Calculated properties

## K2Pb3P (space group R-3m)
DFT-LDA results
highest Γ-point phonon frequency of the simulation cell: 133.6 cm^-1

## pyrite-type ruthenium diselenide
GGA-PBEsol results
highest Γ-point phonon frequency of the simulation cell: 282.9 cm^-1

## Sr2TiRuO6 (space group I4/m)
MACE-MPA-0 (machine-learned potential) results
highest Γ-point phonon frequency of the simulation cell: 697.1 cm^-1

## Cd5AgIn2 (space group I4/mmm)
SevenNet-0 (machine-learned potential) results
highest Γ-point phonon frequency of the simulation cell: 100.9 cm^-1

## Rb2SnBr2Cl4 (space group I4/mmm)
GGA-PBEsol results
highest Γ-point phonon frequency of the simulation cell: 291.7 cm^-1
mixing enthalpy with respect to Fm-3m Rb2SnBr6 and Fm-3m Rb2SnCl6: 3.884 meV per atom

## BaSrHfTiO6 (space group I-4)
GGA-PBEsol results
highest Γ-point phonon frequency of the simulation cell: 807.3 cm^-1

## InAlN2 (space group Pmn21)
PET-OMat-S (machine-learned potential) results
highest Γ-point phonon frequency of the simulation cell: 710.3 cm^-1

## SnGeSi2O8 (space group P3)
rigid-ion Morse (force field) results
highest Γ-point phonon frequency of the simulation cell: 1070 cm^-1

## cubic strontium zirconate
DFT-LDA results
highest Γ-point phonon frequency of the simulation cell: 875.8 cm^-1

## In2AsP (space group P-4m2)
MACE-MPA-0 (machine-learned potential) results
highest Γ-point phonon frequency of the simulation cell: 299.9 cm^-1
mixing enthalpy with respect to F-43m InAs and F-43m InP: 0.136 meV per atom

## AlN (aluminum nitride), nanosheet
revPBE+D3(BJ) results
highest Γ-point phonon frequency of the simulation cell: 906.1 cm^-1

## Cs2Pb2Cl3I3 (space group Pmmm)
MACE-MPA-0 (machine-learned potential) results
highest Γ-point phonon frequency of the simulation cell: 209.0 cm^-1

## MgZnO2 (space group P-4m2)
DFT-LDA results
remark: doubtful
highest Γ-point phonon frequency of the simulation cell: 558.4 cm^-1

## MgZn3O4 (space group Pm-3m)
vdW-DF-cx results
highest Γ-point phonon frequency of the simulation cell: 470.9 cm^-1
mixing enthalpy with respect to Fm-3m MgO and Fm-3m ZnO: -9.313 meV per atom

## HfSiO4 (hafnium silicate) (space group Pmmm)
MACE-MPA-0 (machine-learned potential) results
highest Γ-point phonon frequency of the simulation cell: 938.6 cm^-1

## Mg3ZnO4 (space group Pm-3m)
MACE-MPA-0 (machine-learned potential) results
highest Γ-point phonon frequency of the simulation cell: 479.7 cm^-1
mixing enthalpy with respect to Fm-3m ZnO and Fm-3m MgO: -6.927 meV per atom

## cubic perovskite lead zirconate
r²SCAN results
highest Γ-point phonon frequency of the simulation cell: 842.9 cm^-1

## SrCaZrRuO6 (space group I-4)
SevenNet-0 (machine-learned potential) results
highest Γ-point phonon frequency of the simulation cell: 748.2 cm^-1

## rock-salt silver bromide
r²SCAN results
highest Γ-point phonon frequency of the simulation cell: 129.6 cm^-1

## BaPbSr2Sn4O12 (space group I4/mmm)
MACE-MPA-0 (machine-learned potential) results
highest Γ-point phonon frequency of the simulation cell: 745.6 cm^-1

## Pb3GeTeSe3 (space group Cm)
PET-MAD-S 1.6 (machine-learned potential) results
highest Γ-point phonon frequency of the simulation cell: 178.1 cm^-1
mixing enthalpy with respect to R3m Ge4TeSe3 and R3m Pb4TeSe3: -1.028 meV per atom

## HfZrP2I2 (space group Pm)
r2SCAN+D3(BJ)-ATM results
highest Γ-point phonon frequency of the simulation cell: 335.4 cm^-1

## Ti2CO6 (space group C222)
MACE-MPA-0 (machine-learned potential) results
highest Γ-point phonon frequency of the simulation cell: 991.0 cm^-1

## Na2Se3 (sodium triselenide) (space group Cmc21)
PET-OMat-S+D3(BJ) (machine-learned potential) results
highest Γ-point phonon frequency of the simulation cell: 236.6 cm^-1